compound  case  theory  remark  result
amorphous gallium zinc oxide with an atomic Ga:Zn ratio of 5:1  O atom (neighbours Ga at 1.81 Å (which has 4 O), Ga at 1.83 Å (4 O), Zn at 2.08 Å (5 O); 2.68 Å from the defect) at an O vacancy (charge 0; the missing O was bonded to 3 Ga; nearest metals Ga at 1.6 Å, Ga at 1.7 Å, Ga at 2.3 Å, Ga at 3.2 Å and Ga at 3.3 Å), 1 eV broadening, energy scale calibrated to ZnO's measured peak  r2SCAN with half a core hole  not checked against measurements; a learned potential made the glass; includes a lasting rearrangement of the glass  cross section at the 1st of 5 maxima in the O K-edge NEXAFS spectrum 0.90 Mb; O K-edge XAS intensity at the top of peak 2 of 5 (as a cross section) 0.88 Mb; O K-edge absorption cross section at the 3rd of 5 peaks 0.73 Mb; cross section at the 4th of 5 maxima in the O K-edge XANES 0.64 Mb; cross section at the 5th of 5 maxima in the O K-edge XANES 0.58 Mb
reaction Ru(CH2CHCH2)2(cod)* + O* → Ru(CH2CHCH2)2* + cyclo[CH(O)CH2CH2CHCHCH2CH2CH]* on Ru(0001) precovered with 7.5 O per nm²  1.59 nm² cell, cod: 1,5-cyclooctadiene  optB88-vdW//rev-vdW-DF2  the same calculation in rev-vdW-DF2 missed its lab check on clean surfaces' barriers; only an estimate, as no saddle converged  activation energy relative to the separately adsorbed reactants 3.69 eV
3C-silicon carbide  W_Si center, 3C polytype, charge 0, spin 1, about Td symmetry, nucleus: Si with 4 C at 1.87 to 1.89 Å, 3.12 Å from the atom with the most spin, mean of 12 alike  HSE06  the isotropic part lacks core polarization  ²⁹Si A-tensor principal component of least magnitude -27.8 MHz; ²⁹Si hyperfine parameter A_2 (principal values ordered by magnitude) -27.9 MHz; ²⁹Si A-tensor eigenvalue of greatest magnitude -32.5 MHz
α-cristobalite SiO2(101) with 4.9 single silanols per nm²  band of the O-H stretch of weakly hydrogen-bonded OH bonded to Al and Si (one mode per cell) at the reacting site before the step Al-O-H* + Hf(NMe2)4 → Al-O-Hf(NMe2)3* + HNMe2 (earlier: AlMe3 monomer binds at O-H and loses Me as CH4, then H2O replaces the grafted group's Me with OH, releasing CH4 (twice)), 1.6 nm² cell  r2SCAN+rVV10  such values missed their lab check in r2SCAN+rVV10  harmonic normal-mode frequency 3592 1/cm; ν̃_harm with H replaced by ²H 2615 1/cm
polar orthorhombic (Pca21) Hf0.5Zr0.5O2 with La on 6.25% of the cation sites and W on 3.12% of the cation sites  stress-free, one quasi-random Zr15Hf14La2WO64 cell, uniform polarization reversal through the tetragonal structure  PBEsol  the same calculation in r2SCAN+rVV10 missed its lab check; real films switch at far lower fields  E_c,int from the path's maximum slope, forward direction 9.4 MV/cm; intrinsic coercive field for backward switching, from the steepest slope of the energy path 11.2 MV/cm
θ-aluminium oxide  nearest-neighbor Ga_Al–F_O pair, in its lowest form at each charge  HSE06  the pair may not be bound; not checked against measurements  (+1/-1) charge transition level above the VBM at -1.5% hydrostatic volume change 5.236 eV; (+1/-1) charge transition level above the VBM at +1.5% hydrostatic volume change 5.170 eV; (+1/-1) charge transition level above the VBM at -2% biaxial strain in the (001) plane 5.275 eV; (+1/-1) charge transition level above the VBM at +2% biaxial strain in the (001) plane 5.136 eV; ε(+1/-1) − E_VBM under [100] uniaxial stress at -1% strain 5.218 eV; ε(+1/-1) − E_VBM under [100] uniaxial stress at +1% strain 5.193 eV
aqueous-phase process [Ga(H2O)6]³⁺ + C6H6NO6³⁻ → [Ga(C6H6NO6)(H2O)2] + 4 H2O  ligand, in any protonation state: nitrilotriacetate  PBE0-D3(BJ)/SMD//B3LYP-D4 with 12 explicit outer waters  the same calculation in ωB97M-V/SMD missed its lab check; the method's mean absolute error on like measurements is 3.3 log units  log K for binding at 25 °C 28.5
amorphous In-Ga-Zn oxide (In:Ga:Zn = 1:1:4)  In atom (neighbours O at 2.10, 2.14, 2.15, 2.16 and 2.36 Å; nearest metal In at 3.23 Å; 3.93 Å from the defect) at an O vacancy with one H 3.6 Å away (charge 0; as H on metal; the missing O was bonded to 2 In and 2 Zn; the metals nearest to the vacant site are In at 1.9 Å, In at 2.2 Å, Zn at 2.3 Å, Zn at 2.5 Å and In at 3.5 Å)  HSE06 on r2SCAN geometries  a learned potential made the glass; it may ionize in a larger cell; this form is never the stable one in HSE06  local s spin magnetization inside the PAW sphere 0.002 electrons; p-orbital spin population in the atom's PAW sphere 0.001 electrons; net spin of d character in the atom's projector augmented-wave sphere 0.000 electrons